## Mg1 Y1 in Pm-3m, cubic, constrained to the MgLa lattice
LDA results
remark: doubtful
polycrystalline Poisson's ratio ν (Hill average): 0.260

## Mg4BC in P3m1
TM results
DOS near EF (about ±0.4 eV): 0.287 states/eV per atom